Computed values

ωB97M-V//r2SCAN+rVV10 run on OH-terminated amorphous Al₂O₃ (7.2 OH nm⁻²), inhibitor layer of FC6H4NH2 (bound by FC6H4NH2 + OH* → C6H5NF* + H2O), slab cell with a surface area of 1.11 nm² (remark: r2SCAN+rVV10 missed its lab check on layers' densities and losses; one patch of a glass that a learned potential made; the slab has a lower form) finished: ΔE_rxn per added molecule, 0 → 0.9 nm⁻² = -0.03 eV, ΔE_rxn per added molecule, 0.9 → 1.8 nm⁻² = -0.11 eV, ΔE_rxn per added molecule, 1.8 → 2.7 nm⁻² = 0.11 eV
RPBE//r2SCAN+rVV10 run on bare W(110), inhibitor layer of tris(dimethylamino)(methyl)silane (bound by SiMe(NMe2)3 → SiC5H15N2* + C2H6N*), 1.48 nm² cell (remark: r2SCAN+rVV10 missed its lab check on layers' densities and losses) finished: ΔE_rxn per added molecule, 0 → 0.7 nm⁻² = -0.94 eV, ΔE_rxn per added molecule, 0.7 → 1.3 nm⁻² = 1.16 eV, ΔE_rxn per added molecule, 1.3 → 2 nm⁻² = 8.07 eV
optB88-vdW//r2SCAN+rVV10 run on amorphous WO₃ slab with a surface OH density of 4.1 per nm², modeling the native oxide on tungsten, inhibitor layer of (dimethylamino)trimethylsilane (bound by SiMe3(NMe2) + H* → SiC3H9* + C2H7N), slab cell with a surface area of 1.46 nm² (remark: r2SCAN+rVV10 missed its lab check on layers' densities and losses; one patch of a glass that a learned potential made; sensitive to the site) finished: ΔE_rxn per added molecule, 0 → 0.7 nm⁻² = -1.29 eV, ΔE_rxn per added molecule, 0.7 → 1.4 nm⁻² = -1.18 eV, ΔE_rxn per added molecule, 1.4 → 2 nm⁻² = -1.13 eV, ΔE_rxn per added molecule, 2 → 2.7 nm⁻² = -0.64 eV, ΔE_rxn per added molecule, 2.7 → 3.4 nm⁻² = 0.73 eV
rev-vdW-DF2//r2SCAN+rVV10 run on bare copper(111), inhibitor layer of diethyl sulfide (bound by Et2S → C4H9S* + ½ H2), slab cell with a surface area of 1.48 nm² (remark: r2SCAN+rVV10 missed its lab check on layers' densities and losses; the full layer is unfavourable at 200 °C and 100 Pa) finished: ΔE_rxn per added molecule, 2 → 2.7 nm⁻² = 0.07 eV, ΔE_rxn per added molecule, 2.7 → 3.4 nm⁻² = 0.62 eV
rev-vdW-DF2//r2SCAN+rVV10 run on Si₃N₄ (amorphous, 4.3 F and 4.3 NH per nm² of surface), inhibitor layer of (dimethylamino)trimethylsilane (bound by SiMe3(NMe2) → SiC3H9* + C2H6N*, opening a bond of the surface), slab cell with a surface area of 1.16 nm² (remark: r2SCAN+rVV10 missed its lab check on layers' densities and losses; another form might fill its gaps; one patch of a glass that a learned potential made; the slab has a lower form; this layer may not form) finished: ΔE_rxn per added molecule, 0 → 0.9 nm⁻² = -0.73 eV, ΔE_rxn per added molecule, 0.9 → 1.7 nm⁻² = 1.30 eV
r2SCAN+rVV10 on rev-vdW-DF2 geometries run on (0001) face of bare ruthenium, ordered monolayer of the carboxylic acid C5H10O2 (R-COOH → RCOO* + ½ H2, R = butyl) (remark: not checked against measurements; a small difference, which magnifies errors) finished: ΔE_rxn per additional molecule for a coverage change from 3.97 to 4.54 nm⁻² (exothermic if negative) = -3.1 eV, ΔE_rxn per additional molecule for a coverage change from 4.54 to 5.29 nm⁻² (exothermic if negative) = -0.8 eV
r2SCAN+rVV10 run on amorphous SiO2 with 4.1 OH per nm², inhibitor layer of imidazole (bound by imidazole → imidazole*), 1.45 nm² cell (remark: this method missed its lab check on layers' densities and losses; one patch of a glass that a learned potential made; the slab has a lower form; this layer may not form) finished: ΔE_rxn per added molecule, 4.1 → 4.8 nm⁻² = -0.82 eV, ΔE_rxn per added molecule, 4.8 → 5.5 nm⁻² = 0.05 eV
rev-vdW-DF2//r2SCAN+rVV10 run on amorphous HfO2 with 6.7 OH per nm², inhibitor layer of benzenethiol (bound by PhSH + OH* → C6H5S* + H2O), 1.19 nm² cell (remark: r2SCAN+rVV10 missed its lab check on layers' densities and losses; one patch of a glass that a learned potential made; the full layer is unfavourable at 200 °C and 100 Pa) finished: ΔE_rxn per added molecule, 3.3 → 4.2 nm⁻² = 0.37 eV, ΔE_rxn per added molecule, 4.2 → 5 nm⁻² = 1.41 eV
rev-vdW-DF2 run on 4H-SiC(0001), with one OH on each top Si atom, ordered monolayer of the silanetriol C18H40O3Si (O-H* + R-Si(OH)3 → O-Si(OH)2R* + H2O, R = octadecyl) (remark: not checked against measurements; on the hexagonally stacked one of this polytype's two terraces; the silanes aren't cross-linked; a small difference, which magnifies errors) finished: ΔE_rxn per additional molecule for a coverage change from 4.07 to 4.88 nm⁻² (exothermic if negative) = 2.1 eV
rev-vdW-DF2 run on clean TiN(100) surface, ordered monolayer of the thiol C8H18S (R-SH → RS* + ½ H2, R = octyl) (remark: not checked against measurements; a small difference, which magnifies errors) finished: ΔE_rxn per additional molecule for a coverage change from 3.20 to 3.74 nm⁻² (exothermic if negative) = -1.9 eV, ΔE_rxn per additional molecule for a coverage change from 3.74 to 4.48 nm⁻² (exothermic if negative) = -2.0 eV
rev-vdW-DF2//r2SCAN+rVV10 run on NiSi(010) (bare, space group Pnma, shortest axis b), inhibitor layer of butanethiol (bound by BuSH → C4H9S* + H*), slab cell with a surface area of 1.13 nm² (remark: r2SCAN+rVV10 missed its lab check on layers' densities and losses; the slab has a lower form) finished: ΔE_rxn per added molecule, 0 → 0.9 nm⁻² = -2.29 eV, ΔE_rxn per added molecule, 0.9 → 1.8 nm⁻² = -1.99 eV, ΔE_rxn per added molecule, 1.8 → 2.7 nm⁻² = -1.59 eV, ΔE_rxn per added molecule, 2.7 → 3.5 nm⁻² = -1.68 eV, ΔE_rxn per added molecule, 3.5 → 4.4 nm⁻² = -1.20 eV, ΔE_rxn per added molecule, 4.4 → 5.3 nm⁻² = -0.33 eV
optB88-vdW//r2SCAN+rVV10 run on Cu2O(100) with 5.6 bridging OH per nm² (a model of copper's native oxide), inhibitor layer of butanal (bound by butanal → C4H8O*), 1.43 nm² cell (remark: r2SCAN+rVV10 missed its lab check on layers' densities and losses; sensitive to the site; this layer may not form) finished: ΔE_rxn per added molecule, 0 → 0.7 nm⁻² = -0.14 eV, ΔE_rxn per added molecule, 0.7 → 1.4 nm⁻² = -0.51 eV, ΔE_rxn per added molecule, 1.4 → 2.1 nm⁻² = -0.47 eV, ΔE_rxn per added molecule, 2.1 → 2.8 nm⁻² = -0.94 eV, ΔE_rxn per added molecule, 2.8 → 3.5 nm⁻² = -0.55 eV, ΔE_rxn per added molecule, 3.5 → 4.2 nm⁻² = -0.60 eV